Simulation summary

r2SCAN predicts that the 193Ir Mössbauer spectrum of Y2TiIr4Si3 [P-4m2, no. 115] has a ⟨δ⟩ relative to Ir metal of 0.90 mm/s.